Calculated properties

[MACE-MPA-0 (machine-learned potential)] TiIr4Al5 (P4/mmm) (remark: without LO-TO splitting): top optical phonon = 383 cm-1
[DFT-PBEsol] rhombohedral B5PAs3Sb (#160) (remark: without LO-TO splitting): top optical phonon = 761 cm-1
[DFT (r2SCAN)] monoclinic Al5Ga4Zn (#10) (remark: without LO-TO splitting): top optical phonon = 253 cm-1
[DFT-PBEsol] monoclinic Al2In2PSb3 (#8) (remark: without LO-TO splitting): top optical phonon = 383 cm-1
[DFT-PBEsol] tetragonal Al5CuNi4 (#123) (remark: without LO-TO splitting): top optical phonon = 376 cm-1
[DFT-PBEsol] Cr2MoVN4 (P-6m2) (remark: without LO-TO splitting): top optical phonon = 650 cm-1
[DFT-PBEsol] InGa4AlSb6 (Cm) (remark: without LO-TO splitting): top optical phonon = 298 cm-1
[MACE-MPA-0 (machine-learned potential)] Y6CoCu5 (Immm) (remark: without LO-TO splitting): top optical phonon = 143 cm-1
[DFT-PBEsol] tetragonal Ag3Zr4 (#139) (remark: without LO-TO splitting): top optical phonon = 213 cm-1
[DFT-PBEsol] LaIrSb (P-62m) (remark: without LO-TO splitting): top optical phonon = 173 cm-1
[DFT (r2SCAN)] tetragonal Zn3CoTi4 (#123) (remark: without LO-TO splitting): top optical phonon = 299 cm-1
[SevenNet-l3i5+D3(BJ) (machine-learned potential)] ZrP2O6F2 (P-3m1) (remark: without LO-TO splitting): top optical phonon = 1112 cm-1
[EAM (force field)] Fe5Co3PtNi (P4mm) (remark: doubtful: it relaxed to a cell whose proportions differ from the given one's by over 8%; without LO-TO splitting): top optical phonon = 287 cm-1
[PET-OMAD-S (machine-learned potential)] monoclinic Zn4Ag2Ba3 (#12) (remark: without LO-TO splitting): top optical phonon = 159 cm-1
[DFT-PBEsol] rhombohedral Al2Mo3W3 (#155) (remark: without LO-TO splitting): top optical phonon = 354 cm-1
[DFT-PBEsol] monoclinic SrCF (#12) (remark: without LO-TO splitting): top optical phonon = 1889 cm-1
[SevenNet-l3i5 (machine-learned potential)] rhombohedral CrInO2 (#166) (remark: without LO-TO splitting): top optical phonon = 517 cm-1
[rVV10] monoclinic TlMoOCl4 (#5) (remark: without LO-TO splitting): top optical phonon = 835 cm-1
[DFT-PBEsol] orthorhombic NiLa2S (#63) (remark: without LO-TO splitting): top optical phonon = 283 cm-1
[MACE-MPA-0 (machine-learned potential)] tetragonal BiNbZr2 (#123) (remark: without LO-TO splitting): top optical phonon = 135 cm-1
[MACE-MPA-0 (machine-learned potential)] tetragonal CoRu3V4 (#123) (remark: without LO-TO splitting): top optical phonon = 266 cm-1
[PET-OMat-S (machine-learned potential)] hexagonal Bi2In6Ni (#189) (remark: without LO-TO splitting): top optical phonon = 130 cm-1
[SevenNet-l3i5 (machine-learned potential)] monoclinic Zr5ScN6 (#12) (remark: without LO-TO splitting): top optical phonon = 468 cm-1
[DFT (r2SCAN)] monoclinic Bi3SbTe2 (#15) (remark: doubtful: it relaxed to a cell whose proportions differ from the given one's by over 8%; without LO-TO splitting): top optical phonon = 118 cm-1